First-principles data

Rb2EuI4 [Pbam, orthorhombic] by r2SCAN+rVV10 -> energy above the ground-state hull 7 meV per atom, cohesion energy 3.19 eV/atom, ρ 4.24 g/cc, energy of formation including the spin-orbit interaction -1.764 eV/atom
Sc2MnNiGa4 [Amm2, orthorhombic] by r2SCAN -> average atomic basin volume of scandium from Bader analysis 11.6 Å³, average atomic basin volume of manganese from Bader analysis 15.3 Å³, average atomic basin volume of nickel from Bader analysis 16.1 Å³, average atomic basin volume of gallium from Bader analysis 18.5 Å³
HfCrRuAl [F-43m, cubic] by r2SCAN -> Hf atomic magnetic moment μ(Hf) -0.09 μ_B, Cr atomic magnetic moment μ(Cr) 3.06 μ_B, Al atomic magnetic moment μ(Al) -0.06 μ_B
La3MgNi8 [R3m] by r2SCAN -> nearest-neighbour spacing d(Ni–Ni) 2.48 Å, nearest-neighbour bond length d(La–Ni) 2.86 Å, nearest-neighbour bond length d(Mg–Ni) 2.88 Å
LiVCoGa [F-43m, cubic] by r2SCAN -> conduction-band density-of-states effective mass 1.7 m_0, CB effective density of states at 300 K 5.7e+19 cm⁻³, ΔE to next CB 0.20 eV, hole effective mass 0.57 m_0, density of states effective mass of holes 1.8 m_0, N_v at 300 K 6e+19 cm⁻³
SrCaCuO3 [Imm2, orthorhombic] by r2SCAN+U -> energy above the ground-state hull 21 meV per atom, ρ 4.91 g/cc
C10H8Cl2N2OSV [P-1, triclinic] by r2SCAN+rVV10 shifted to the HSE06 gap -> long-wavelength index of refraction 1.81, high-frequency dielectric constant 3.28, refractive index at a wavelength of 589 nm 1.86, static electronic birefringence 0.157, Δn at 589 nm 0.164, Abbe number (ν_d) 25
BaAg2RuBr8 [P-1] by r2SCAN+rVV10 -> net spin moment 0.00 μ_B/atom
NbWMo2 [P4/mmm, tetragonal] by r2SCAN -> principal EFG component V_zz at the Mo site 0.34 ×10²¹ V/m², quadrupole asymmetry parameter for molybdenum 0.00, modulus of the molybdenum nuclear quadrupole coupling e²Qq/h 0.182 MHz, highest ν_NQR(Mo) 0.055 MHz
Sc2PdCu2 [P4/mbm, tetragonal] by r2SCAN -> V/N 16.5 Å³/atom
Sr4Au5Ge3 [Cm, monoclinic] by r2SCAN -> Sr 4d contribution to N(E_F) in states per eV per Sr atom 0.28, Au 5d contribution to N(E_F) in states per eV per Au atom 0.050, Ge 4s contribution to N(E_F) in states per eV per Ge atom 0.029, Ge 4p contribution to N(E_F) in states per eV per Ge atom 0.32
Ta2VMn [P4/mmm, tetragonal] by r2SCAN -> L* value 78, CIELAB red-green coordinate a* 0.00, color parameter b* -1, colour coordinate C* (CIELAB) 1
BaInAl [C2/m, monoclinic] by r2SCAN (remark: metallic, and in good metals electrons carry most of the heat) -> Pugh's ratio B/G 1.29, longitudinal wave speed c_L 3.79 km s⁻¹, transverse elastic wave velocity v_t 2.34 km s⁻¹, average sound velocity 2.58 km s⁻¹, Debye temperature θ_D 248 K, κ_min 0.49 W/(m K)
Pd3TlH [Pm-3m, cubic] by r2SCAN -> unscreened plasma frequency 2.75 eV, Fermi-surface rms average of v_F 7.16 ×10⁵ m/s, electrical resistivity times electron MFP 48.5 ×10⁻¹⁶ Ω m²
NaTbSi2O6 [P-1, triclinic] by r2SCAN -> hole effective mass along the a axis 1.4 m_0, effective mass of holes at 12° to the b-axis 25 m_0
K3YU2Se6 [C2/m, monoclinic] by r2SCAN+rVV10 -> electron effective mass along b 0.44 m_0, effective mass of electrons at an angle of 2° to the crystallographic a axis 0.50 m_0, m_e* at 2° from the ab-plane normal 0.73 m_0